HSE06 hybrid DFT gives trigonal Mg<sub>2</sub>TiO<sub>4</sub> (P-3m1) (shear strain of +1.5% between the [1-100] and [0001] directions) a calculated bandgap energy of 6.0 eV. r2SCAN meta-GGA gives rhombohedral RbRhSe<sub>2</sub> (R3m) (fixed RbRhS<sub>2</sub> cell) a mean nearest-neighbour (NN) spacing of 2.634 Å and an avg. NN distance at the Se site (3 neighbors) of 2.466 Å. PET-OMat-S (machine-learned potential) predicts that tetragonal Ca<sub>4</sub>Cu<sub>4</sub>SbAs<sub>3</sub> (I4mm) (remark: without LO-TO splitting) has a maximum zone-center phonon frequency (no LO-TO splitting) of 217 cm-1. HSE06 hybrid DFT gives tetragonal ZrSnO<sub>4</sub> (I-4m2) (+2.4% biaxial strain parallel to (001), zero out-of-plane strain) a calculated bandgap energy of 4.5 eV. Experiment gives unstrained BeS (F-43m) a band gap of 5.5 eV. HSE06+D3(BJ) gives BeS (P4/nmm) (on the lattice of BeSe) a calculated bandgap energy of 4.5 eV. GGA-PBEsol gives orthorhombic Hf<sub>3</sub>MoZr<sub>2</sub>C<sub>2</sub>N<sub>4</sub> (Amm2) a formation energy from the elements of -1.4 eV/atom. BEEF-vdW gives tetragonal Mg<sub>2</sub>La<sub>2</sub>Pd (I4/mmm) (+3% (001) biaxial strain) a lowest Γ-point phonon frequency excluding acoustic modes (imaginary reported as negative) of 36.80 cm-1. rSCAN predicts that ZrPt6Al (P4/mmm) has a DOS within ~0.2 eV of E<sub>F</sub> of 0.471 states/eV per atom. PBEsol+DMFT predicts that rhombohedral V<sub>2</sub>S<sub>3</sub> (R-3c) (external pressure of 4 GPa) has a largest screened d-shell local moment in the paramagnetic phase of 0.635 μB, a maximum short-time (τ = 0) d-shell moment of 1.961 μB and a quasiparticle mass enhancement 1/Z of 1.796. rSCAN predicts that RbKAu2C4 (I4/mmm) has a hole effective mass (harmonic mean over directions) of 0.703 m₀. PET-OMAD-S (machine-learned potential) predicts that Ti2Nb4C3 (P-3m1) has an atomic volume of 13 Å3/atom. HSE06 hybrid DFT predicts that cubic VCu (Pm-3m) has an atomic volume of 13 Å3/atom.